DFT results

crystal & symmetry & method & result \\
\hline
orthorhombic YInSn & Cmcm & r²SCAN & interband ε2 (0.5 eV) 72; interband ε2 (0.75 eV) 46; interband ε2 (1 eV) 39; interband ε2 (1.25 eV) 29; interband ε2 (1.5 eV) 26; interband ε2 (2 eV) 19 \\
orthorhombic Rb$_{2}$LaNb$_{2}$O$_{7}$ & Cmcm & r²SCAN & interband ε2 (3 eV) 0.28; interband ε2 (5 eV) 2.1 \\
tetragonal CuZnGa$_{4}$ & I4/mcm & r²SCAN & interband ε2 (0.5 eV) 88; interband ε2 (0.75 eV) 82; interband ε2 (1 eV) 75; interband ε2 (1.25 eV) 85; interband ε2 (1.5 eV) 64; interband ε2 (2 eV) 38 \\
HfTiNbPd & P4mm & r²SCAN & interband ε2 (3 eV) 13; interband ε2 (5 eV) 8.5 \\
InGa5 & P4/mmm & r²SCAN & interband ε2 (3 eV) 4.4; interband ε2 (5 eV) 0.88 \\
tetragonal LaRu$_{2}$In$_{2}$B & P4/mmm & r²SCAN & interband ε2 (3 eV) 13; interband ε2 (5 eV) 7.6 \\
tetragonal SrSc$_{2}$In$_{3}$ & P4/mmm & r²SCAN & interband ε2 (0.5 eV) 20; interband ε2 (0.75 eV) 57; interband ε2 (1 eV) 38; interband ε2 (1.25 eV) 32; interband ε2 (1.5 eV) 21; interband ε2 (2 eV) 20 \\
orthorhombic V$_{2}$Pt & Fmmm & r²SCAN & interband ε2 (0.5 eV) 74; interband ε2 (0.75 eV) 34; interband ε2 (1 eV) 34; interband ε2 (1.25 eV) 40; interband ε2 (1.5 eV) 32; interband ε2 (2 eV) 35 \\
monoclinic Ag$_{3}$Ga$_{3}$Al$_{2}$ & C2/m & r²SCAN & interband ε2 (3 eV) 12; interband ε2 (5 eV) 2.8 \\
monoclinic Pd$_{5}$Te & C2/m & r²SCAN & interband ε2 (3 eV) 11; interband ε2 (5 eV) 6.0 \\
cubic ZrRhCuSn & F-43m & r²SCAN & interband ε2 (0.5 eV) 0.01; interband ε2 (0.75 eV) 0.02; interband ε2 (1 eV) 1.7; interband ε2 (1.25 eV) 48; interband ε2 (1.5 eV) 39; interband ε2 (2 eV) 16 \\
CaPtGe2 & Cmcm & r²SCAN & interband ε2 (3 eV) 11; interband ε2 (5 eV) 8.4 \\